A substitutional Si atom next to the vacancy in cubic diamond (carbon) (charge 0, spin 1, about D3d symmetry, nucleus: C with 3 C at 1.52 to 1.54 Å and 1 Si at 1.99 Å, with the most spin, mean of 6 alike) was studied in r2SCAN on HSE06 geometries (remark: in a test radical the isotropic part was over 25% off the all-electron value), where its ¹³C isotropic hyperfine parameter a_iso equals 38.6 MHz and its ¹³C anisotropic hyperfine parameter b (A∥ = a + 2b) equals 11.2 MHz.

Substitutional Sc on the Si site next to substitutional Sc on the Si site in 4H-carborundum (4H polytype, charge -1, spin 1/2, on the quasi-cubic site of Si and the quasi-cubic site of Si, about C1 symmetry, nucleus: C with 4 Si at 1.87 to 1.90 Å, 2.92 Å from the atom with the most spin) was studied in PBEsol on HSE06 geometries, where its ¹³C isotropic hyperfine parameter a_iso equals 6.80 MHz, its ¹³C anisotropic hyperfine parameter b (A∥ = a + 2b) equals 2.05 MHz and its Voronoi spin population of the atom equals 0.018 electrons.